Simulation summary

With r2SCAN+D3(BJ), we obtain for rhombohedral S2Sb2Se [R-3m] (under 1 GPa) a softest optical mode frequency at q = 0 (negative if unstable) of 57.43 1/cm.